DFT results

MgRhAuIn (P4mm, #99); r2SCAN meta-GGA; DOS(E$_F$): 0.34 per eV per atom
Br2 I1 K5 O1 (Immm, No. 71); r2SCAN+rVV10; density-of-states mass of conduction electrons: 0.39 mₑ; effective density of states in the conduction band at 300 K: 6.1e+18 per cm³; gap to the next-higher conduction band: 1.37 eV; hole effective mass m$_p$*: 2.0 mₑ; density-of-states mass m$_d$* for holes: 6.6 mₑ; effective density of states in the valence band at 300 K: 4.3e+20 per cm³
Rb$_2$AuO$_2$ (I4/mmm, #139); r2SCAN+rVV10 shifted to the HSE06 gap; ordinary refractive index at 589 nm: 1.69; refractive index n$_c$ at 589 nm: 2.78
RaMn$_2$F$_6$ (P$\bar{3}$1m, #162); HSE06 hybrid DFT; largest absolute integrated magnetization in any Mn atomic sphere: 4.28 Bohr magnetons
C$_{12}$H$_{22}$Cl$_2$CoN$_2$O$_{12}$ (P$\bar{1}$, #2); HSE06 hybrid DFT; largest absolute integrated magnetization in any Co atomic sphere: 2.66 Bohr magnetons
Ra$_4$PbO$_5$ (I4, #79); r2SCAN meta-GGA; number of 6s electrons per lead atom in filled states: 1.8; occupied Pb 6s band center relative to the valence band maximum: -6.55 eV; number of 6p electrons per lead atom in filled states: 1.4; occupied Pb 6p band center relative to the valence band maximum: -2.11 eV; number of 2p electrons per oxygen atom in filled states: 5.3; occupied O 2p band center relative to the valence band maximum: -1.27 eV
La$_2$Y$_4$Ge$_3$O$_2$ (I4/mmm, #139); r2SCAN meta-GGA (remark: metallic, and in good metals electrons carry most of the heat); bulk/shear modulus ratio: 1.67; longitudinal sound velocity: 5.10 km s⁻¹; v$_t$: 2.94 km s⁻¹; mean sound velocity v$_m$: 3.26 km s⁻¹; Debye temperature T$_D$: 340 K; amorphous limit of the lattice thermal conductivity: 0.75 W m⁻¹ K⁻¹
K$_2$PuOs$_3$O$_{12}$ (C2, #5); r2SCAN meta-GGA; average Bader volume of K: 23.3 Å³; average Bader volume of Pu: 15.1 Å³; average Bader volume of Os: 10.1 Å³; average Bader volume of O: 14.7 Å³
InI (Cmcm, #63); r2SCAN+rVV10 shifted to the HSE06 gap; zero-frequency electronic refractive index: 2.99; high-frequency relative permittivity: 8.94; refractive index at a wavelength of 589 nm: 3.76; Δn (long-wavelength limit): 0.240; refractive-index anisotropy at 589 nm: 0.795; E$_{onset}$ (direct absorption, α = 1/μm): 1.66 eV; vs lab value: electronic permittivity 7.7
CsRbTiS$_3$ (C2/m, #12); r2SCAN+rVV10 shifted to the HSE06 gap; n (E ∥ b, λ = 589 nm): 2.00; 589 nm refractive index along an indicatrix axis inclined at 7° to a: 2.20; refractive index at 589 nm approximately along c*: 2.23
Co$_3$Ni$_4$Rh$_2$ (C2/m, #12); r2SCAN meta-GGA; EFG tensor eigenvalue V$_{zz}$ for Rh: -1.57 ×10²¹ V/m²; Rh quadrupolar asymmetry parameter η$_Q$: 0.48
Zr$_5$RuRh$_4$ (P4/mmm, #123); r2SCAN meta-GGA; ε′(633 nm): -1.4; imaginary relative permittivity (2nk) at 633 nm: 12
KPtNpS3 (Cmcm); r2SCAN meta-GGA; modulus of the Pt atomic spin moment with SO coupling: 0.13 Bohr magnetons; modulus of the Np atomic spin moment with SO coupling: 2.79 Bohr magnetons
Ca$_2$Au$_6$Ge (P$\bar{3}$m1, #164); r2SCAN meta-GGA; Ca-3d N(E$_F$) per eV per Ca atom: 0.28; Au-5d N(E$_F$) per eV per Au atom: 0.074; Ge-4s N(E$_F$) per eV per Ge atom: 0.11; Ge-4p N(E$_F$) per eV per Ge atom: 0.43
CsNa$_3$Pb$_4$Br$_{12}$ (Im$\bar{3}$, #204); r2SCAN+rVV10; number of 5p electrons per cesium atom in filled states: 6.0; occupied Cs 5p band center relative to the valence band maximum: -7.72 eV; number of 6s electrons per lead atom in filled states: 2.0; occupied Pb 6s band center relative to the valence band maximum: -6.93 eV; number of 6p electrons per lead atom in filled states: 1.4; number of 4p electrons per bromine atom in filled states: 5.5
SrPd$_2$Si$_2$ (Fddd, #70); r2SCAN meta-GGA; formation energy per atom: -0.69 eV/atom
C$_6$H$_7$N$_3$ (P2$_1$/c, #14); r2SCAN+rVV10 shifted to the HSE06 gap; 589 nm refractive index along an indicatrix axis inclined at 31° to a: 1.51; n (λ = 589 nm, E at 37° to c): 1.83; n (E ∥ b, λ = 589 nm): 1.99
SrNiPdO$_4$ (Imma, #74); r2SCAN+U (remark: elastically unstable); crystallographic density D$_x$: 5.78 g/cm^3
Ga<sub>2</sub>Ni<sub>3</sub>Tm (P6/mmm); r2SCAN meta-GGA; DOS(E$_F$): 0.44 per eV per atom
ScCo3Ga2 (P6/mmm); r2SCAN meta-GGA; number of 3d electrons per scandium atom in filled states: 1.8; occupied Sc 3d band center relative to the Fermi level: -2.15 eV; number of 3d electrons per cobalt atom in filled states: 7.8; occupied Co 3d band center relative to the Fermi level: -2.42 eV; number of 4s electrons per gallium atom in filled states: 1.2; occupied Ga 4s band center relative to the Fermi level: -7.34 eV
Hf$_4$Mn$_3$Ni (P2/m, #10); r2SCAN meta-GGA; DOS(E$_F$): 0.79 per eV per atom
CrZrNbO6 (P42nm); r2SCAN+U; bulk/shear modulus ratio: 2.13; longitudinal sound velocity: 8.18 km s⁻¹; v$_t$: 4.39 km s⁻¹; mean sound velocity v$_m$: 4.91 km s⁻¹; Debye temperature T$_D$: 647 K; amorphous limit of the lattice thermal conductivity: 1.9 W m⁻¹ K⁻¹
NpSnF$_6$ (Fm$\bar{3}$m, #225); HSE06 hybrid DFT; computed bandgap energy: 3.76 eV
HfIrGa (P$\bar{6}$2m, #189); r2SCAN meta-GGA; product of resistivity and electron mean free path along the least favourable axis: 46.8 ×10⁻¹⁶ Ω m²; current spin polarization: 12 %
BaScAs (P4/nmm, #129); r2SCAN+rVV10; number of 4p electrons per arsenic atom in filled states: 4.5; occupied As 4p band center relative to the Fermi level: -2.99 eV
PtSe$_2$ (Cmcm, #63); r2SCAN meta-GGA; ε$_2$ at 0.5 eV excluding the intraband (Drude) term: 5.7; ε$_2$ at 0.75 eV excluding the intraband (Drude) term: 7.7; ε$_2$ at 1 eV excluding the intraband (Drude) term: 12; ε$_2$ at 1.25 eV excluding the intraband (Drude) term: 15; ε$_2$ at 1.5 eV excluding the intraband (Drude) term: 18; ε$_2$ at 2 eV excluding the intraband (Drude) term: 18
Sc5ZrGa6 (Cmmm); r2SCAN meta-GGA; number of 4p electrons per gallium atom in filled states: 2.3; occupied Ga 4p band center relative to the Fermi level: -2.93 eV
Fe2AlSi (Pm-3m); r2SCAN meta-GGA; normalized volume derivative of the magnetic moment, (V/M)(dM/dV): 1.35; bulk modulus −V(∂P/∂V): 233 GPa
Ba$_3$In$_2$Al$_2$ (C2/m, #12); r2SCAN meta-GGA; bulk modulus: 28 GPa
C$_6$H$_{20}$CuNiO$_{16}$ (P$\bar{1}$, #2); r2SCAN+U+rVV10; magnetic polarization J: 0.098 T
Fe(H$_2$PO$_4$)$_3$ (R$\bar{3}$c, #167); r2SCAN+U; average Bader volume of Fe: 7.5 Å³; average Bader volume of H: 2.2 Å³; average Bader volume of P: 2.8 Å³; average Bader volume of O: 16.7 Å³
CoNi$_2$Cu (Pmmm, #47); r2SCAN meta-GGA; color coordinate L*: 85; colour parameter a*: 3; CIELAB b*: 3; CIELAB chroma C*: 4